Task: estimate the DFT-r2SCAN result for SnO2 [P42/nmc, tetragonal].
Answer: density 7.318 g/cm3, lattice parameter a 3.549 Å and lattice constant c 5.429 Å
When SnO2 (tetragonal, hexagonal or orthorhombic) is measured, the density is 6.95 g/cm³.

Q: What does DFT-PBEsol give for CoInF4 [P-43m, cubic]?
A: The density is 4.092 g/cm3, the average nearest-neighbor distance ⟨dNN⟩ is 1.933 Å, the lattice parameter a is 4.662 Å and the average of the 4 shortest interatomic distances from the Co site is 1.890 Å.

Task: estimate the DFT-PBE result for antifluorite Li2Te.
Answer: density 3.394 g/cm3, average nearest-neighbor distance ⟨dNN⟩ 2.822 Å, lattice parameter a 6.518 Å and average of the 8 shortest interatomic distances from the Te site 2.822 Å
As measured, it has a density of 3.39 g/cm³ (fluorite, X-ray) and a = 6.47 Å (CaF2 type).

Task: estimate the DFT-PBEsol result for As2Sb2SeSTe4 [Imm2].
Answer: density 6.427 g/cm3, average nearest-neighbor distance ⟨dNN⟩ 2.882 Å, lattice parameter a 4.144 Å, lattice constant b 6.000 Å, lattice constant c 21.09 Å and average of the 6 shortest interatomic distances from the As site 2.951 Å

Q: What does DFT (LDA) give for TaTiHfN3 [P-3m1, trigonal] (P-3m1 site ordering, fraction of unlike pairs = 33%)?
A: The density is 12.22 g/cm3, the average nearest-neighbor distance ⟨dNN⟩ is 2.153 Å, the lattice parameter a is 3.064 Å and the lattice constant c is 15.02 Å.

Q: What does DFT-r2SCAN give for HfSi2C3 [I-4m2, tetragonal]?
A: The density is 6.191 g/cm3, the average nearest-neighbor distance ⟨dNN⟩ is 1.953 Å, the lattice parameter a is 3.226 Å, the lattice constant c is 13.95 Å and the average of the 4 shortest interatomic distances from the Hf site is 2.126 Å.

Task: estimate the DFT-r2SCAN result for CsAsI4 [Cmmm, orthorhombic].
Answer: density 3.932 g/cm3, average nearest-neighbor distance ⟨dNN⟩ 3.017 Å, lattice parameter a 11.70 Å, lattice constant b 11.80 Å, lattice constant c 4.379 Å and average of the 6 shortest interatomic distances from the As site 2.901 Å

Task: estimate the DFT-PBEsol result for MnSb [F-43m].
Answer: density 5.246 g/cm3, average nearest-neighbor distance ⟨dNN⟩ 2.629 Å, lattice parameter a 6.071 Å and shortest Mn–X distance (X any atom) 2.629 Å
As measured, MnSb (hexagonal, P63/mmc) has a density of 6.71 g/cm³.

Q: What does DFT-PBE give for ordered Sn0.375Si0.625 [P3m1, trigonal]?
A: The density is 4.032 g/cm3, the average nearest-neighbor distance ⟨dNN⟩ is 2.507 Å, the lattice parameter a is 4.122 Å, the lattice constant c is 13.90 Å and the average of the 4 shortest interatomic distances from the Sn site is 2.675 Å.

Q: What does DFT-PBEsol give for ZnPbSSe [R3m]?
A: The density is 7.261 g/cm3, the average nearest-neighbor distance ⟨dNN⟩ is 2.661 Å, the lattice parameter a is 3.887 Å, the lattice constant c is 20.11 Å and the average of the 6 shortest interatomic distances from the Zn site is 2.645 Å.

Task: estimate the DFT-PBE result for CrRuPt2Cd2 [R3m] (remark: doubtful).
Answer: density 10.66 g/cm3, average nearest-neighbor distance ⟨dNN⟩ 2.668 Å, lattice parameter a 4.354 Å, lattice constant c 21.86 Å and average of the 10 shortest interatomic distances from the Ru site 2.934 Å

Q: What does DFT-PBEsol give for VHfN2 [P-6m2, hexagonal]?
A: The density is 10.72 g/cm3, the average nearest-neighbor distance ⟨dNN⟩ is 2.128 Å, the lattice parameter a is 2.943 Å, the lattice constant c is 5.316 Å and the average of the 6 shortest interatomic distances from the V site is 2.098 Å.

Q: What does DFT-PBEsol give for Zr3La4O12 [R-3, rhombohedral]?
A: The density is 6.606 g/cm3, the average nearest-neighbor distance ⟨dNN⟩ is 2.139 Å, the lattice parameter a is 5.805 Å, the lattice constant c is 26.39 Å and the average of the 6 shortest interatomic distances from the Zr site is 2.100 Å.

Task: estimate the DFT-PBE result for B2 ZnAu ((001)-plane biaxial strain: -1%).
Answer: density 13.43 g/cm3, average nearest-neighbor distance ⟨dNN⟩ 2.762 Å, shortest Zn–X distance (X in the first shell) 2.762 Å, largest Zn–ligand distance in the first coordination shell 2.762 Å and out-of-plane strain normal to (001) 2.041 %

Q: What does DFT-PBE give for ReMgSrBaO6 [F-43m, cubic]?
A: The density is 6.692 g/cm3, the average nearest-neighbor distance ⟨dNN⟩ is 2.143 Å, the lattice parameter a is 8.080 Å and the average of the 6 shortest interatomic distances from the Re site is 1.945 Å.

Q: What does DFT-PBEsol give for In3GaAsBi3 [Pmm2, orthorhombic]?
A: The density is 6.864 g/cm3, the average nearest-neighbor distance ⟨dNN⟩ is 2.765 Å, the lattice parameter a is 4.544 Å, the lattice constant b is 4.569 Å, the lattice constant c is 13.01 Å and the average of the 4 shortest interatomic distances from the Bi site is 2.856 Å.

Task: estimate the PBE+D3(BJ) result for AlBAs2 [Amm2, orthorhombic].
Answer: density 3.741 g/cm3, average nearest-neighbor distance ⟨dNN⟩ 2.085 Å, lattice parameter a 6.905 Å, lattice constant b 3.652 Å, lattice constant c 19.82 Å and average first-shell bond length around the As site 2.079 Å

Task: estimate the DFT-PBEsol result for InGaPSb [R3m].
Answer: density 5.204 g/cm3, average nearest-neighbor distance ⟨dNN⟩ 2.476 Å, lattice parameter a 4.239 Å, lattice constant c 20.75 Å and average of the 4 shortest interatomic distances from the P site 2.523 Å

Task: estimate the DFT-PBEsol result for Nb5Ta2C7 [C2/m, monoclinic].
Answer: density 9.825 g/cm3, average nearest-neighbor distance ⟨dNN⟩ 2.215 Å, lattice parameter a 10.43 Å, lattice constant b 3.140 Å, lattice constant c 9.442 Å and conventional unit-cell parameter β 95.67 deg

Task: estimate the DFT-PBEsol result for BaPCl [I4mm, tetragonal].
Answer: density 3.727 g/cm3, average nearest-neighbor distance ⟨dNN⟩ 2.546 Å, lattice parameter a 4.389 Å, lattice constant c 9.425 Å and average of the 5 shortest interatomic distances from the Ba site 3.216 Å

Q: What does DFT-PBEsol give for Ta3SbSe10 [P4mm, tetragonal]?
A: The density is 4.034 g/cm3, the average nearest-neighbor distance ⟨dNN⟩ is 2.442 Å, the lattice parameter a is 6.697 Å, the lattice constant c is 13.35 Å and the average of the 2 shortest interatomic distances from the Se site is 2.532 Å.

Task: estimate the DFT-PBE result for SnHf3O8 [P-43m, cubic].
Answer: density 9.644 g/cm3, average nearest-neighbor distance ⟨dNN⟩ 2.073 Å, lattice parameter a 5.126 Å and average of the 4 shortest interatomic distances from the Sn site 1.994 Å

Task: estimate the DFT-PBE result for VMnMg2O6 [P4/mmm, tetragonal].
Answer: density 3.989 g/cm3, average nearest-neighbor distance ⟨dNN⟩ 1.984 Å, lattice parameter a 3.742 Å, lattice constant c 7.446 Å and average of the 12 shortest interatomic distances from the Mg site 2.649 Å

Task: estimate the DFT-PBE result for NiBe12 [I4/mmm, tetragonal].
Answer: density 2.597 g/cm3, average nearest-neighbor distance ⟨dNN⟩ 2.138 Å, lattice parameter a 7.179 Å, lattice constant c 4.140 Å and average of the 20 shortest interatomic distances from the Ni site 2.633 Å